crystal & functional & perpendicular height of gallium measured from the outermost atoms of the clean surface [Å] & Ga off-centering distance [Å] & nearest Ga–Si separation [Å] & nearest Ga–Ti separation [Å] & q$_{Bader}$(Ga) [e] & largest atomic displacement in the host lattice [Å] \\
\hline
Ga substituting for one Ti atom at a depth of 5.1 Å in Si/Ti-terminated Ti$_5$Si$_3$(0001) & rev-vdW-DF2 & -5.14 & 0.18 & 2.63 & 2.99 & -0.22 & 0.20 \\